When an O vacancy in amorphous InGaZnO4 of low density (5.24 g/cm³) (168-atom sample no. 8, Fermi level at the conduction band minimum, against ½O2) is calculated with HISS (remark: a learned potential made the glass; not checked against measurements), the lowest defect formation energy over all sites, charge state +2 is 3.59 eV.